Computed values

According to r2SCAN+rVV10, rhombohedral aluminium sulphide (R-3c, no. 167) has a computed bandgap of 2.9 eV. In the lab, Al2S3 (wurtzite) shows a band gap of 4.1 eV (298 K). At the HSE06 level, hexagonal ordered InSe0.75S0.25 (P6_3mc, no. 186) shows a computed bandgap of 1.3 eV. According to HSE06, LuCuO2 (P63/mmc) has a computed bandgap of 3.9 eV. At the DD-RSH-CAM with spin-orbit coupling level, tetragonal lanthanum copper oxyselenide (P4/nmm, no. 129) shows a computed bandgap of 3.2 eV. As measured, it has a band gap of 2.8 eV (ZrCuSiAs type).